Calculated properties

We ran DFT-PBEsol on YHfZr₂ in P4/mmm, No. 123 and found that its energy of formation is 0.14 eV/atom.

When B₅N₂P₂As in I4̄m2, No. 119 (P = 2.5 GPa) is calculated with hybrid DFT (HSE06), the calculated band gap is 1.08 eV.

When TaNbPt₂S₆Se₂ in Cm, No. 8 ((001) biaxial strain, ε = -1.5%) is calculated with GFN1-xTB (tight binding), the density of states within about 0.4 eV of the Fermi level is 0.507 states/eV per atom, the energy relative to the unstrained cell is 2.166 meV/atom and the mean in-plane stress, positive in tension is -1.495 GPa.

When GeCu₂O₄ in C2/c, No. 15 (uniaxial [100] strain of +1.2%) is calculated with DFT-PBEsol, the volume is 10.9 Å³/atom.

We ran DFT (LDA) on HfSi2O6 in Cm (remark: doubtful: it includes the strain energy of another functional's geometry) and found that its energy of formation is -3.19 eV/atom.

We ran hybrid DFT (HSE06) on ZrRu₃O₈ in Immm, No. 71 (keeping the TiRu₃O₈ lattice) and found that its calculated band gap is 0.00 eV.

We ran DFT-PBEsol on Ba₂Rh₂Si₃Ge₃ in C2, No. 5 (remark: without LO-TO splitting) and found that its top optical phonon is 346 cm-1.

We ran DFT (r2SCAN) on C54-TiSi₂ (uniaxial [100] strain of +2.4%) and found that its lowest optical phonon at the zone centre (negative if imaginary) is 183.0 cm⁻¹.

We ran PET-OMAD-S (machine-learned potential) on Ga3Al2BAs6 in P3m1 (+1.6% biaxial strain in the (0001) plane) (remark: without LO-TO splitting) and found that its top optical phonon is 618 cm-1.

When Cs₂TeO₄ in I4/mmm, No. 139 is calculated with DFT (r2SCAN), the hole mass (harmonic mean over directions) is 1.723 m_e.

When CsPbIrH6 in P3m1 is calculated with DFT (r2SCAN), the energy of formation is -0.21 eV/atom.

We ran DFT-PBEsol on LaYV₂O₈ in I4̄, No. 82 ((100) biaxial strain, ε = -3%) (remark: without LO-TO splitting) and found that its top optical phonon is 852 cm-1.